Calculated properties

C (Fd-3m), Si on C's site next to a vacancy of C, in its lowest form at each charge; hybrid DFT (HSE06); transition level above the valence band top at a hydrostatic volume change of -1.5% (-1/-2) 2.299 eV; transition level above the valence band top at a hydrostatic volume change of +1.5% (-1/-2) 2.290 eV; transition level above the valence band top at -2% biaxial strain in the (001) plane in the most favourable orientation (-1/-2) 2.269 eV; transition level above the valence band top at +2% biaxial strain in the (001) plane in the most favourable orientation (-1/-2) 2.112 eV; transition level above the valence band top at -1% strain under uniaxial stress along [110] in the most favourable orientation (-1/-2) 2.235 eV; transition level above the valence band top at +1% strain under uniaxial stress along [110] in the most favourable orientation (-1/-2) 2.247 eV
reaction Ru(acac)* + O* → Ru* + CH3C(O)2CHC(CH3)O* on Ru(10-11), acac: acetylacetonate; harmonic transition-state theory on optB88-vdW//rev-vdW-DF2 (remark: the same calculation in rev-vdW-DF2 missed its lab check on barriers; close to its periodic image, so may depend on the cell's size; the saddle is only one stage's, and another may be higher; the barrier may be too low, as DFT didn't follow the whole path; DFT didn't follow the whole path; the saddle is mainly another motion than the bond's breaking); log10 of the forward rate constant in s⁻¹ (200 °C, per site at unit coverages) -8.5; log10 of the forward rate constant in s⁻¹ (300 °C, per site at unit coverages) -4.8; log10 of the forward rate constant in s⁻¹ (400 °C, per site at unit coverages) -2.3
amorphous SiO₂ network, one NO molecule, bottleneck of one cell, ring = 8 Si + 8 O, d(bottleneck center–nearest atom) = 2.04 Å in the unperturbed host, guest–host d_min = 2.47 Å for N···O; r2SCAN+rVV10 (remark: not checked against measurements; a learned potential made the glass; the search can miss sites where the gas takes an electron or reacts); barrier to permeation (highest point of the easiest path through the glass, relative to the free gas) 0.60 eV; barrier to diffusion (highest point of the easiest path through the glass, relative to the lowest site) 0.97 eV; zero-point correction to the barrier to permeation 0.05 eV
InGaZnO₄ (R3m) containing 1.4×10²¹ cm⁻³ of Ce_Ga defects (11.1% of Ga sites), host crystal with unmixed Ga and Zn layers at its undoped r2SCAN lattice constants, regularly spaced neutral dopants, without spin-orbit effects; TASK on r2SCAN geometries (remark: the same calculation in HSE06 missed its lab check; the band is ill-defined, so it's taken as rigid; dopant states pin the Fermi level, so the carrier count is an estimate); Fermi level above the valence band edge 3.230 eV; rise of the absorption edge 0.566 eV
the aqueous equilibrium [Zn(C3H2O4)(H2O)4] + C3H2O4²⁻ ⇌ [Zn(C3H2O4)2(H2O)]²⁻ + 3 H2O, ligand, in any protonation state: malonate; PBE0-D3(BJ)/SMD//B3LYP-D4 with no outer waters (remark: the same calculation in ωB97M-V/SMD missed its lab check; the method's mean absolute error on like measurements is 8.8 log units); log10 of the binding constant at 25 °C 11.4
Zn on free-standing 1L h-BN with an H-passivated single-ring hexavacancy, one H on each of its 6 edge atoms; RPBE on r2SCAN+rVV10 geometries (remark: not checked against measurements); barrier to pass through the sheet from where it lands 1.55 eV
a free-standing (111) film of 5 cation layers cut from polar orthorhombic (Pca21) ZrO2, polar axis c, 1×2 cell, with 1 × (F⁻ added on the positive face and O replaced by F on the negative face) per 92 Å² cell; LDA on r2SCAN+rVV10 geometries (remark: not checked against measurements; includes the effect of the field from its faces' net charge); excess energy per surface area (mean of both faces, relative to the crystal and free HF and H2O at 0 K) 1.214 J/m²; energy relative to the bulk monoclinic (P21/c) phase and free HF and H2O at 0 K 386.8 meV per cation; energy change from the bare film (per pair of charges put on the faces, taking up HF and giving off H2O, negative if favorable) -3.656 eV
baddeleyite-type HfO₂, point defect Coᵢ, charge +2, spin 1/2, about Ci symmetry, nucleus: Hf with 7 O at 2.02 to 2.27 Å, 4.69 Å from the atom with the most spin, mean of 2 alike; hybrid DFT (HSE06) (remark: hardly checked against measurements for such a metal; the isotropic part lacks core polarization); principal ¹⁷⁷Hf hyperfine value (smallest in size) 2.35 MHz; principal ¹⁷⁷Hf hyperfine value (middle in size) 2.40 MHz; principal ¹⁷⁷Hf hyperfine value (largest in size) 3.68 MHz
gas-phase dissociative electron attachment e⁻ + InMe(NCO) → In(NCO)⁻ + CH3; r2SCAN-D4//ωB97X-D3(BJ) (remark: not checked against measurements); thermochemical threshold energy at 0 K -0.08 eV
InN(0001)-(2×2)-In_ad, clean surface, reaction H2(g) → H* + H* (dissociative adsorption; H goes to the In adatom and H to the In rest atom) at an adatom and the nearest rest atom (bare In and bare In), surface supercell of 1.30 nm²; transition-state theory on HSE06-D3(BJ)//r2SCAN+rVV10 (remark: r2SCAN+rVV10 missed its lab check on barriers; the path was followed in a higher electronic state); log10 of the rate of crossing the barrier in s⁻¹ (from the gas at 1 Torr, per free site, 400 °C) 0.4; log10 of the rate of crossing the barrier in s⁻¹ (from the gas at 1 Torr, per free site, 550 °C) 1.0; log10 of the rate of crossing the barrier in s⁻¹ (from the gas at 1 Torr, per free site, 700 °C) 1.5
interstitial F at the Σ9 (221)[1-10] symmetric tilt grain boundary in fluorite CoSi2, 0.79 at/nm² of solute; PBEsol + Landauer transport (remark: the same calculation in r2SCAN missed its lab check on pure metals' clean boundaries; the solute changed the boundary's structure; may not be converged); specific resistance added to the clean boundary's 0.34 fΩ m²; specific resistance 2.24 fΩ m²; mean electron reflection probability 64.7 %; Landauer conductance per area 0.2891 ×10¹⁵ S/m²
the reaction CH3C(CH2)CH2* → CH3C(CH)CH2* + H* on Al-terminated RuAl(100); rev-vdW-DF2 (remark: this method missed its lab check); activation barrier from the adsorbed reactant 1.48 eV
the reaction cyclo[CCCH(O)CHCHCH]* + O* → cyclo[CCCCH(O)CHCH]* + OH* on Mo(321); RPBE//rev-vdW-DF2; activation barrier from the separately adsorbed reactants 2.06 eV
Pca2₁ Hf₀.₅Zr₀.₅O₂ with 3.12% Mg on cation sites, compensated by vacancies on 1.56% of O sites, (001) epitaxial film, biaxial strain of -3%, alloy modelled by one Zr₁₆Hf₁₅MgO₆₃ SQS, spatially uniform switching by oxygen transit through the metal planes, via Pbcm; DFT (LDA) (remark: not checked against measurements); switching barrier 101.0 meV per formula unit; energy of the reversed state relative to the start, with the dopants left in place 0.8 meV per formula unit; spontaneous polarization (half the charge switched along c) 66.1 μC/cm²
underdense amorphous InGaZnO₄ of density 5.24 g/cm³, O atom (bonded to 1 In and 2 Ga; 3.00 Å from the defect) at an O vacancy holding one H (charge +1; as H on metal; the missing O was bonded to 1 In and 2 Zn; nearest metals In at 1.9 Å, Zn at 2.2 Å, Zn at 2.3 Å, Zn at 3.3 Å and In at 4.1 Å); DFT (r2SCAN) (remark: such values missed their lab check; a learned potential made the glass; includes a lasting rearrangement of the glass); quadrupole coupling C_Q of ¹⁷O 4.83 MHz; field-gradient asymmetry η 0.77
beta-Si3N4 (P63/m), C on Si's site next to interstitial O, charge -1, spin 1/2, about C1 symmetry, nucleus: N with 3 Si at 1.74 Å, 2.77 Å from the atom with the most spin; r2SCAN on HSE06 geometries (remark: this charge is never the stable one); quadrupole coupling eQVzz/h of ¹⁴N -2.01 MHz; net spin on the atom (in its Voronoi cell) 0.057 electrons